Calculated properties

Q: What does DFT-HSE06 give for a neutral Zr vacancy (17-fold site) in Zr5Sn3N in P63/mcm (36-atom cell)?
A: The DOS near EF (about ±0.4 eV) is 0.442 states/eV per atom.

Task: estimate the DFT-r2SCAN result for a substitutional Co impurity at the Pt site in Fe4Pt in I4/m (substitution level 1/5).
Answer: DOS near EF (about ±0.4 eV) 0.493 states/eV per atom, degree of spin polarisation around EF -47.01 %, cell spin magnetic moment 60.57 Bohr magnetons and highest spin magnetic moment among all atomic sites 2.978 Bohr magnetons

Q: What does DFT-HSE06 give for the neutral Ca vacancy in CaPt2Ga2 in P4/nmm (30-atom host supercell)?
A: The DOS near EF (about ±0.4 eV) is 0.344 states/eV per atom.

Q: What does DFT-PBEsol give for Ge substituting for Si (site 2 of 3) in CoSi4 in P3121 (1 in 24)?
A: The DOS near EF (about ±0.4 eV) is 0.238 states/eV per atom.